DFT results

Task: estimate the HISS result for Ge_Si+H near the a-SiO2/a-InGaZnO4 interface (model 2) (2.5 Å into the amorphous SiO2 from interface 1) (remark: one site in one model; not checked against measurements).
Answer: energy of reaction for passivation, atoms referenced to H2 molecules, Fermi energy at midgap of a-InGaZnO4 (negative = exothermic) -1.57 eV

Task: estimate the HSE06 result for Si dangling bond with two N and one O back bonds near the Si(001)/Si2N2O interface (3.5 Å into the amorphous Si2N2O from interface 1, total charge 0, reaction: Si• + HCl → Si-Cl + H) (remark: one path at one site in one model; an end point may not be fully relaxed; not checked against measurements).
Answer: reaction energy from isolated reactants to isolated products 1.01 eV

Task: estimate the r2SCAN result for an In atom (bonded to 4 O; to 5 O without the defect; 2.78 Å from the defect) at an O vacancy holding one H (charge +1; as H on metal; the missing O was bonded to 2 In, 1 Ga and 1 Zn; nearest metals In at 2.0 Å, Zn at 2.1 Å, Ga at 2.2 Å, In at 2.8 Å and Zn at 3.2 Å) in InGaZnO4 with an amorphous structure (remark: such values missed their lab check, which had only other elements; a learned potential made the glass; the sign means little, as η is near 1).
Answer: ¹¹⁵In NQCC (C_Q) 237 MHz and quadrupole asymmetry parameter η 0.93

Task: estimate the PBE0-D3(BJ) on r2SCAN+rVV10 geometries result for the reaction Si-H + H2O → Si-OH + H2 of one molecule with one Si-H bond in hydrogenated amorphous silicon nitride (a-SiN:H, 20 at.% H, Si44N62H26 supercell) (lowest found in a search over such bonds) (remark: barely checked against measurements; the glass is a bond-switching model; probably about 0.2 eV too low, to judge by coupled cluster on molecules).
Answer: energy of the transition state with respect to the separated reactants (free molecule and glass) 0.70 eV

Task: estimate the r2SCAN + Landauer transport result for the asymmetric 52.2° grain boundary (3 -4 0)/(2 -11 10) (Σ75) in bcc Ta (remark: this method missed its lab check; may depend on the cell's size; may not be converged).
Answer: specific resistance (resistance × area) 0.797 fΩ m², R̄ (incident from (3 -4 0) grain) 57.8 %, R̄ (incident from (2 -11 10) grain) 57.6 % and area-normalized Landauer conductance 0.7245 ×10¹⁵ S/m²

Q: What does r2SCAN give for a freestanding 1.78-nm-thick (111)-oriented thin film of cubic Ir (No. 225) (8 atomic layers, with 7.8 H atoms/nm² adsorbed in an ordered layer on the top face)?
A: The z(H) − z(highest film atom) is 1.59 Å and the minimum distance between adsorbed H and its nearest Ir neighbor is 1.59 Å.

Q: What does r2SCAN+rVV10 give for the reaction H(g) + CH3* → CH2* + H2(g) (abstraction by a radical) at a surface C atom on otherwise H-passivated C(111) diamond surface (a neighbouring C bears H, 0.88 nm² cell)?
A: The R(H-H) in the transition-state geometry, new bond is 0.92 Å, the d(C–H) at the TS (bond cleaved) is 1.37 Å and the minimum possible magnitude of the imaginary frequency at the saddle point is 1237 cm-1.

Q: What does transition-state theory on HSE06-D3(BJ)//r2SCAN+rVV10 give for the reaction NH3(g) → NH2* + H* (dissociative adsorption) at the two atoms of one dimer (bare Ge and bare Ge) on otherwise H-covered Ge(001)-2×1 (2.56 nm² cell) (remark: r2SCAN+rVV10 missed its lab check on barriers)?
A: The base-10 logarithm of the per-site rate (s⁻¹, per free site) of barrier crossing from the gas at 1 Torr and 300 °C is 1.0, the base-10 logarithm of the per-site rate (s⁻¹, per free site) of barrier crossing from the gas at 1 Torr and 400 °C is 1.1, the base-10 logarithm of the per-site rate (s⁻¹, per free site) of barrier crossing from the gas at 1 Torr and 500 °C is 1.3, the log10 k_ads→TS (k in s⁻¹) at 300 °C is 2.0, the log10 k_ads→TS (k in s⁻¹) at 400 °C is 3.5 and the log10 k_ads→TS (k in s⁻¹) at 500 °C is 4.6.

Q: What does PBEsol on HSE06 geometries give for interstitial H (charge +1; 2.5 Å into the GaN from the interface at the N face (000-1) of GaN; nearest its centre are H at 0.0 Å, N at 1.0 Å and Ga at 2.2 Å) in a stack of polar-oriented GaN with SiO2 overlayers (remark: atoms' shifts narrowly missed their lab check; one small model of the interface)?
A: The initial-state shift in the 1s binding energy of one nitrogen atom caused by the defect centered 3.0 Å away is 0.67 eV, the mean initial-state N 1s core-level shift (CLS) in binding energy due to the defect for 2 atoms at 3.2 Å from its centre is 0.38 eV, the defect-induced initial-state N 1s binding-energy shift averaged over 3 atoms 3.3 Å from the defect center (lower-valued of 2 site types at that distance) is 0.37 eV, the defect-induced N 1s core-level binding energy shift (initial-state approximation, single atom at 3.3 Å from the defect centre, higher-valued of 2 groups there) is 0.40 eV and the mean initial-state Ga 2p core-level shift (CLS) in binding energy due to the defect for 2 atoms at 3.3 Å from its centre is 0.45 eV.

Q: What does PBE0-D3(BJ)//ωB97X-D3(BJ) give for the gas-phase dissociative ionization e⁻ + AlH2(NEtMe) → AlH(NEtMe) + H⁺ + 2 e⁻ (remark: not checked against measurements)?
A: The thermochemical threshold Eth(0 K) is 17.06 eV.

Q: What does a mean-field microkinetic model on optB88-vdW//rev-vdW-DF2 (worse than guessing on published processes) give for the TiI4/SiH4/H2 thermal ALD process for TiSi2 on Si-terminated C54 TiSi2(111) (doses: 10 Pa for 2 s then 100 Pa for 10 s then 100 Pa for 10 s, with 5 s purges) (remark: this model missed its lab check; some by-products' volatility is assumed; saturation is unsure, as dense layers rebuild the surface; self-limited growth)?
A: The net per-cycle Si growth at 300 °C is 5.3 atoms/nm², the net per-cycle Ti growth at 300 °C is 2.7 atoms/nm², the net per-cycle Si growth at 400 °C is 5.2 atoms/nm² and the net per-cycle Ti growth at 400 °C is 2.6 atoms/nm².

Task: estimate the rev-vdW-DF2 result for an ordered monolayer of the phosphonic acid C8H19O3P (R-PO(OH)2 → RPO3* + H2, R = octyl) on bare Au(111) (3.92 molecules per nm², 2 per cell) (remark: this kind of calculation missed its lab check; such tilts were far too large; without the herringbone reconstruction).
Answer: average tail tilt angle from the surface normal 45 deg

Task: estimate the transition-state theory with Eckart tunneling on ωB97M-V//ωB97X-D3(BJ) result for the gas-phase silylation RuCl2(CO)3 + Si2H6 → Ru(SiH3)Cl(CO)3 + SiH3Cl (remark: not checked against measurements; overstated, as the saddle lies below the reactants).
Answer: log₁₀ reaction probability per collision (100 °C, high-pressure limit) -1.8, log₁₀ reaction probability per collision (200 °C, high-pressure limit) -2.7, log₁₀ reaction probability per collision (300 °C, high-pressure limit) -3.3 and log₁₀ reaction probability per collision (400 °C, high-pressure limit) -3.8

Q: What does r2SCAN-D4//ωB97X-D3(BJ) give for the electron-attachment-induced cleavage of vapor-phase WBr6 into neutral WBr5 and the atomic bromine anion (remark: not checked against measurements)?
A: The thermochemical threshold Eth(0 K) is -1.62 eV.

Q: What does transition-state theory on rev-vdW-DF2//r2SCAN+rVV10 give for the reaction [C4H9O3P]H* + HfCp(NMe2)3 → [C4H9O3P]Hf(C5H5)(NMe2)2* + HNMe2 (HfCp(NMe2)3 = (cyclopentadienyl)tris(dimethylamido)hafnium) at a full inhibitor layer of butylphosphonic acid (bound by BuPO3H2 → PC4H10O3* + ½ H2; 5.4 per nm²), less one molecule per cell, on clean Cu(111) surface (1.48 nm² cell, gas at 10 Pa) (remark: not checked against measurements; from a constrained structure, not a true saddle; the reference layer relaxed to a lower form; the separated products may be too high; with estimated vibrations)?
A: The log10 of the site-normalized net reaction rate in s⁻¹ at 150 °C, with competing channels neglected is -21.8, the log10 of the site-normalized net reaction rate in s⁻¹ at 250 °C, with competing channels neglected is -18.1 and the log10 of the site-normalized net reaction rate in s⁻¹ at 350 °C, with competing channels neglected is -15.6.

Q: What does transition-state theory on HSE06-D3(BJ)//r2SCAN+rVV10 give for the reaction O-[C3H9Si]* + Ru(EtCp)2 → O-Ru(EtCp)* + [C3H9Si]EtCp (Ru(EtCp)2 = bis(ethylcyclopentadienyl)ruthenium) at a full inhibitor layer of (diethylamino)trimethylsilane (bound by SiMe3(NEt2) + H* → SiC3H9* + C4H11N; 0.7 per nm²) on methylated amorphous SiO2 with 2.8 × 10¹⁴ Si-CH3/cm² and 1.4 × 10¹⁴ OH/cm² (SiOCH model) (1.45 nm² cell, gas at 10 Pa) (remark: not checked against measurements; from a constrained structure, not a true saddle; one patch of a glass that a learned potential made; the slab may have a lower form; with estimated vibrations)?
A: The log10 of the first-order rate constant for reaction of the adsorbed species, in s⁻¹, at 250 °C is -31.7.